Simulation summary

monoclinic Fe₃CoP₄ (iron cobalt phosphide) (Pm) by PBEsol+DMFT => largest long-lived d-shell local moment in the paramagnetic state 0.299 Bohr magnetons, highest instantaneous on-site magnetic moment of the d electrons 1.630 Bohr magnetons
hexagonal Zr₄C₂SbS (P6̄m2) by DFT-r2SCAN => formation energy from the elements -1.27 eV/atom
trigonal Ti₃SiO₈ (P3m1) by G0W0+BSE => binding energy of the first direct exciton 1.254 eV, energy of the lowest optically active exciton 5.500 eV, real part of the complex refractive index at 589 nm with excitonic effects 1.691
orthorhombic intermetallic TaMo (Pmmm) by DFT-r2SCAN => formation energy from the elements -0.17 eV/atom
CuSbTe (P213), Br substituting for Te, 1 in 8 by DFT-r2SCAN => DOS within ~0.4 eV of EF 0.518 states/eV per atom
monoclinic Sr₂P₂O₇ (C2/m) by DFT-r2SCAN => calculated largest Eg near the Fermi energy 5.564 eV, calculated gap between the highest occupied and lowest unoccupied levels 5.564 eV
orthorhombic ScSCl (Pmmn), 2D sheet, number of layers: 1 by HSE06+D3 => ionization potential 7.38 eV
tetragonal KTaN₂ (potassium tantalum nitride) (I4̄2d), (110)-oriented surface, 6.1 Å slab by DFT-r2SCAN => electron affinity (EA) 2.48 eV
triclinic Y₆Se₂S₃ (P1̄) by DFT-PBEsol (remark: doubtful: it relaxed to a cell whose proportions differ from the given one's by over 8%) => DOS within ~0.4 eV of EF 0.589 states/eV per atom
hexagonal intermetallic CaZnSn (P6₃mc), (101̄0)-oriented surface, 12.0 Å slab by DFT-PBEsol => surface energy per unit area 1.27 J/m^2
TaSi2C3 (I-4m2), (100) surface, 9.5 Å film by DFT-r2SCAN => DOS within ~0.2 eV of EF 0.334 states/eV per atom
tetragonal intermetallic RhCo₂Pt (I4̄m2), (100)-oriented surface, 5.5 Å slab by optB88-vdW => DOS within ~0.2 eV of EF 1.807 states/eV per atom, largest on-site spin moment 1.916 Bohr magnetons